[HSE06] Ta2WMo [P4/mmm, no. 123], (110) surface plane, slab thickness = 9.1 Å (remark: doubtful: it includes the strain energy of another functional's geometry): E_surf = 3.06 J/m2
[r²SCAN] V3Mn2Fe [P4/mmm, no. 123], (101) surface plane, slab thickness = 10.8 Å (remark: doubtful): E_surf = 2.48 J/m2
[HSE06] MgH2OCl2 [Pnma, no. 62], (100) surface plane, slab thickness = 13.2 Å: E_surf = 0.20 J/m2
[mBEEF] TbAg2Si2 [I4/mmm, no. 139], (100) surface plane, slab thickness = 4.1 Å: E_surf = 1.18 J/m2
[MS-PBEl] NbV2W3Mo6 [Cmmm, no. 65], (010) surface plane, slab thickness = 14.0 Å (remark: doubtful: it includes the strain energy of another functional's geometry): E_surf = 3.69 J/m2
[HSE06] Ti2Mo5 [R-3m, no. 166], (0001) surface plane, slab thickness = 19.1 Å (remark: doubtful: it includes the strain energy of another functional's geometry): E_surf = 3.46 J/m2
[PBEsol] UPt2Sn [P63/mmc, no. 194], (11-20) surface plane, slab thickness = 10.3 Å: E_surf = 1.42 J/m2
[rev-vdW-DF2] LaIrRhAs2 [P4/nmm, no. 129], (100) surface plane, slab thickness = 8.6 Å (remark: doubtful: it includes the strain energy of another functional's geometry): E_surf = 1.22 J/m2